First-principles data

PBEsol run on Co-Sn compound Co2Sn3 (R-3c) finished: mean density of states in a window of roughly ±0.2 eV centred on E_F = 0.842 states/eV per atom, ΔE (vs. P63/mmc phase) = 27.01 meV per atom
mBEEF run on Mn-Pd-In compound Mn3Pd4In (I4/mmm) (remark: not the ground state) finished: mean density of states in a window of roughly ±0.2 eV centred on E_F = 0.327 states/eV per atom, spin polarization near the Fermi level = -13.12 %, highest spin moment of any atom = 4.224 μB
OFR2 run on Co-Pd-Ni compound Co2Pd2Ni3 (Cm), +4.5% shear deformation between [010] and [100] finished: mean density of states in a window of roughly ±0.2 eV centred on E_F = 1.051 states/eV per atom, spin polarization near the Fermi level = -75.24 %, highest spin moment of any atom = 1.895 μB
TASK run on indium(I) oxide (R-3m) finished: mean density of states in a window of roughly ±0.2 eV centred on E_F = 0.171 states/eV per atom
AM05 run on barium niobium sulfide BaNbS3 (Pm-3m), (001) biaxial strain, ε = +0.5% finished: mean density of states in a window of roughly ±0.2 eV centred on E_F = 0.287 states/eV per atom, total energy per atom referenced to zero strain = 0.519 meV per atom, average in-plane normal stress (+ tensile, − compressive) = 0.826 GPa
HSE06 run on calcium silver germanide CaAg6Ge2 (P4/mmm) finished: mean density of states in a window of roughly ±0.2 eV centred on E_F = 0.230 states/eV per atom
MS2 run on Mo5Al2C2N (R-3m), at 15 GPa finished: mean density of states in a window of roughly ±0.2 eV centred on E_F = 0.838 states/eV per atom
rev-vdW-DF2 run on tungsten hafnium sulfide WHfS4 (Cmm2) finished: mean density of states in a window of roughly ±0.2 eV centred on E_F = 0.576 states/eV per atom